Simulation summary

Compound, System, Theory, Remark, Core-level Ti 2p3/2 binding-energy shift (relative to the substrate's own line) [eV]
clean (100) surface of TiN, "surface Ti atom (bonded to 5 N, and to N of the adsorbate; 0.1 Å below the adsorbate-free surface's top heavy atom) beside intact adsorbed MeNH2, areal coverage of 0.86 per square nanometer", PBEsol ΔSCF on r²SCAN+rVV10 geometries, "its lab check passed, but had no case like this", 0.11